Simulation summary

AuAl2 (Fm-3m), free-standing 1.07 nm diameter [110] nanowire, 21 atoms per repeat, as Al14Au7, 300 K, current along the wire / PBEsol + non-self-consistent spin-orbit coupling on rescaled r²SCAN geometries (remark: not checked against measurements; partly reconstructed from the ideal cut) / ballistic conductance Gb: 6.34 G₀ / area-normalized ballistic conductance: 0.552 ×10¹⁵ S/m² / bulk-normalized ballistic conductance per area: 0.829 / electrical conductivity normalized to the bulk value for the same constant relaxation time: 0.516
Ni (#225), unsupported Ø 0.99 nm nanowire with [110] axial orientation, made, 18 atoms per unit cell, T = 300 K, transport along the wire axis / r²SCAN on rescaled PBEsol geometries (remark: not checked against measurements) / ballistic conductance Gb: 14.5 G₀ / area-normalized ballistic conductance: 1.46 ×10¹⁵ S/m² / bulk-normalized ballistic conductance per area: 0.862 / electrical conductivity normalized to the bulk value for the same constant relaxation time: 0.937 / majority-spin ballistic conductance fraction G_maj/(G_maj + G_min): 41 %
Pd2Al3 (P-3m1), free-standing 0.76 nm diameter [2-1-10] nanowire, 12 atoms per repeat, as Al7Pd5, 300 K, current along the wire / RPBE on rescaled r²SCAN geometries (remark: not checked against measurements; partly reconstructed from the ideal cut) / G_ball (ΔEF = -0.2 eV): 2.49 G₀ / G_ball (ΔEF = -0.1 eV): 2.17 G₀ / G_ball (ΔEF = +0.1 eV): 3.10 G₀ / G_ball (ΔEF = +0.2 eV): 3.23 G₀
IrSi (Pnma), free-standing 1.05 nm diameter [010] nanowire, 20 atoms per repeat, as Ir10Si10, 300 K, current along the wire / RPBE on rescaled r²SCAN geometries (remark: not checked against measurements; functionals differ widely on its moments; its moments gain little, and may vanish with more k-points) / ballistic conductance Gb: 5.38 G₀ / area-normalized ballistic conductance: 0.470 ×10¹⁵ S/m² / bulk-normalized ballistic conductance per area: 0.695 / electrical conductivity normalized to the bulk value for the same constant relaxation time: 0.304
Re (#194), unsupported Ø 0.48 nm nanowire with [101̄0] axial orientation, made, 6 atoms per unit cell, T = 300 K, transport along the wire axis / PBEsol + non-self-consistent spin-orbit coupling on rescaled r²SCAN geometries (remark: not checked against measurements; functionals differ widely on its moments; very sensitive to the Fermi level) / ballistic conductance Gb: 1.08 G₀ / area-normalized ballistic conductance: 0.456 ×10¹⁵ S/m² / bulk-normalized ballistic conductance per area: 0.468 / electrical conductivity normalized to the bulk value for the same constant relaxation time: 0.133
Ta₂Si (#140), unsupported Ø 0.64 nm nanowire with [001] axial orientation, made, 10 atoms per unit cell, composition Ta₆Si₄, T = 300 K, transport along the wire axis / r2SCAN (remark: not checked against measurements; magnetic here, unlike the bulk, perhaps spuriously; functionals differ widely on its moments; gapped, so only thermal carriers conduct and the value is very unsure) / ballistic conductance Gb: 0.0025 G₀ / area-normalized ballistic conductance: 0.0006 ×10¹⁵ S/m² / bulk-normalized ballistic conductance per area: 0.0012 / electrical conductivity normalized to the bulk value for the same constant relaxation time: 0.0004